Calculated properties

La2MgNbO6 (space group P21/c) | r2SCAN meta-GGA | number of electrons in occupied 5d states per La atom: 1.2 | occupied La 5d band centre relative to the VBM: -5.82 eV | number of electrons in occupied 4f states per La atom: 0.2 | occupied La 4f band centre relative to the VBM: -4.49 eV | number of electrons in occupied 4d states per Nb atom: 2.7 | occupied Nb 4d band centre relative to the VBM: -5.46 eV
Sr-Ca-Pt compound Sr₂CaPt₉ (space group R3̄m, No. 166) | r2SCAN meta-GGA | number of electrons in occupied 5d states per Pt atom: 9.1 | mean energy of the filled platinum 5d states measured from the Fermi level: -3.21 eV
magnesium manganese tungsten oxide MgMn₂WO₆ (space group P2₁/c, No. 14) | r2SCAN+U | number of electrons in occupied 3d states per Mn atom: 5.2 | occupied Mn 3d band centre relative to the VBM: -2.22 eV | number of electrons in occupied 5d states per W atom: 3.0 | occupied W 5d band centre relative to the VBM: -5.29 eV | number of electrons in occupied 2p states per O atom: 5.1 | occupied O 2p band centre relative to the VBM: -3.34 eV
BaEuCu₂Te₂F₂ (space group P4mm, No. 99) | r2SCAN meta-GGA | number of electrons in occupied 3d states per Cu atom: 9.8 | occupied Cu 3d band centre relative to the VBM: -3.13 eV | number of electrons in occupied 5s states per Te atom: 1.7 | occupied Te 5s band centre relative to the VBM: -12.43 eV | number of electrons in occupied 5p states per Te atom: 4.9 | occupied Te 5p band centre relative to the VBM: -4.00 eV
bismuth aluminum oxide BiAlO₃ (space group P2₁/c, No. 14) | r2SCAN meta-GGA | number of electrons in occupied 6s states per Bi atom: 1.7 | occupied Bi 6s band centre relative to the VBM: -8.09 eV | number of electrons in occupied 6p states per Bi atom: 1.4 | occupied Bi 6p band centre relative to the VBM: -3.57 eV | number of electrons in occupied 3p states per Al atom: 0.7 | occupied Al 3p band centre relative to the VBM: -3.91 eV
thallium nickel vanadium fluoride Tl₂NiVF₆ (space group Fm3̄m, No. 225) | r2SCAN+U | number of electrons in occupied 6s states per Tl atom: 1.9 | occupied Tl 6s band centre relative to the VBM: -4.46 eV | number of electrons in occupied 6p states per Tl atom: 0.5 | occupied Tl 6p band centre relative to the VBM: -6.09 eV | number of electrons in occupied 3d states per Ni atom: 8.1 | occupied Ni 3d band centre relative to the VBM: -4.96 eV
lanthanum iodide La₂I₅ (space group P2₁/m, No. 11) | r2SCAN+rVV10 | number of electrons in occupied 5d states per La atom: 1.9 | number of electrons in occupied 4f states per La atom: 0.2 | occupied La 4f band centre relative to the VBM: -2.59 eV | number of electrons in occupied 5p states per I atom: 5.2 | occupied I 5p band centre relative to the VBM: -3.70 eV
Y-Pt-Al compound Y₂PtAl₈ (space group P4/mmm, No. 123) | r2SCAN meta-GGA | number of electrons in occupied 4d states per Y atom: 2.7 | mean energy of the filled yttrium 4d states measured from the Fermi level: -2.64 eV | number of electrons in occupied 5d states per Pt atom: 9.0 | mean energy of the filled platinum 5d states measured from the Fermi level: -5.17 eV | number of electrons in occupied 3p states per Al atom: 2.1 | mean energy of the filled aluminum 3p states measured from the Fermi level: -3.58 eV
TlMn₃(CO₃)₄ (space group R32, No. 155) | r2SCAN+U | number of electrons in occupied 6s states per Tl atom: 1.5 | mean energy of the filled thallium 6s states measured from the Fermi level: -3.35 eV | number of electrons in occupied 6p states per Tl atom: 0.6 | mean energy of the filled thallium 6p states measured from the Fermi level: -5.31 eV | number of electrons in occupied 3d states per Mn atom: 5.1 | mean energy of the filled manganese 3d states measured from the Fermi level: -2.45 eV
hafnium zirconium nickel arsenide Hf₂ZrNi₄As₄ (space group Pm, No. 6) | r2SCAN meta-GGA | number of electrons in occupied 5d states per Hf atom: 3.2 | mean energy of the filled hafnium 5d states measured from the Fermi level: -3.34 eV | number of electrons in occupied 4d states per Zr atom: 3.2 | mean energy of the filled zirconium 4d states measured from the Fermi level: -3.11 eV | number of electrons in occupied 3d states per Ni atom: 8.9 | mean energy of the filled nickel 3d states measured from the Fermi level: -2.31 eV
C14H20Cl4N2O4U (space group P-1) | r2SCAN+rVV10 | number of electrons in occupied 2p states per N atom: 3.5 | occupied N 2p band centre relative to the VBM: -6.79 eV | number of electrons in occupied 1s states per H atom: 0.7 | occupied H 1s band centre relative to the VBM: -5.67 eV | number of electrons in occupied 6d states per U atom: 1.8 | occupied U 6d band centre relative to the VBM: -2.89 eV
Ag₂In₂Te₃S (space group C2, No. 5) | r2SCAN+rVV10 | number of electrons in occupied 4d states per Ag atom: 9.9 | occupied Ag 4d band centre relative to the VBM: -3.66 eV | number of electrons in occupied 5s states per In atom: 1.1 | occupied In 5s band centre relative to the VBM: -6.27 eV | number of electrons in occupied 5p states per In atom: 1.7 | number of electrons in occupied 5s states per Te atom: 1.7
Ca₂Rh₂AsP (space group Pmc2₁, No. 26) | r2SCAN meta-GGA | number of electrons in occupied 4d states per Rh atom: 8.6 | mean energy of the filled rhodium 4d states measured from the Fermi level: -2.50 eV | number of electrons in occupied 4s states per As atom: 1.7 | mean energy of the filled arsenic 4s states measured from the Fermi level: -11.00 eV | number of electrons in occupied 4p states per As atom: 4.2 | mean energy of the filled arsenic 4p states measured from the Fermi level: -2.92 eV
Cs3PaSe8 (space group I-42m) | r2SCAN+rVV10 | number of electrons in occupied 5p states per Cs atom: 6.0 | occupied Cs 5p band centre relative to the VBM: -8.25 eV | number of electrons in occupied 6d states per Pa atom: 2.8 | number of electrons in occupied 5f states per Pa atom: 1.7 | occupied Pa 5f band centre relative to the VBM: -1.38 eV | number of electrons in occupied 4p states per Se atom: 4.4
potassium copper thorium sulfide K₃Cu₃Th₂S₇ (space group Cmcm, No. 63) | r2SCAN meta-GGA | number of electrons in occupied 3p states per K atom: 6.0 | occupied K 3p band centre relative to the VBM: -14.14 eV | number of electrons in occupied 3d states per Cu atom: 9.7 | occupied Cu 3d band centre relative to the VBM: -1.88 eV | number of electrons in occupied 6d states per Th atom: 2.3 | number of electrons in occupied 5f states per Th atom: 0.7
strontium palladium silicide Sr₂PdSi₃ (space group Fmmm, No. 69) | r2SCAN meta-GGA | number of electrons in occupied 4d states per Pd atom: 9.4 | mean energy of the filled palladium 4d states measured from the Fermi level: -3.17 eV | number of electrons in occupied 3p states per Si atom: 3.3 | mean energy of the filled silicon 3p states measured from the Fermi level: -2.61 eV